Computed values

r2SCAN meta-GGA predicts that tetragonal Pd14InTe (space group P4/mmm, tetragonal) has a reflectivity (450 nm) of 59 %, a reflectivity (550 nm) of 61 %, a reflectivity (633 nm) of 66 % and a reflectivity (650 nm) of 66 %.

r2SCAN meta-GGA predicts that hexagonal VMnB (space group P-62m, hexagonal) has a number of 3d electrons per vanadium atom in filled states of 3.9, a V 3d-band center vs. EF (occupied states) of -2.41 eV, a number of 3d electrons per manganese atom in filled states of 5.9, a Mn 3d-band center vs. EF (occupied states) of -2.03 eV, a number of 2p electrons per boron atom in filled states of 2.7 and a B 2p-band center vs. EF (occupied states) of -3.65 eV.

r2SCAN meta-GGA predicts that orthorhombic YAuSe2 (space group Ima2, orthorhombic) has a shear modulus of elasticity of 26.3 GPa, a Young's modulus of 67.6 GPa, a lateral contraction ratio ν of 0.28, a density of 7.71 g/cc, a modulus of hydrostatic compression of 48.0 GPa and an elastic anisotropy index Aᵁ of 1.8.

r2SCAN shifted to the HSE06 gap predicts that BaMg3GeN4 (space group Cm) has a refractive index n in the crystallographic c direction at λ = 589 nm of 2.37, a refractive index nb at 589 nm of 2.40 and a n(589 nm) for E ⊥ bc of 2.42.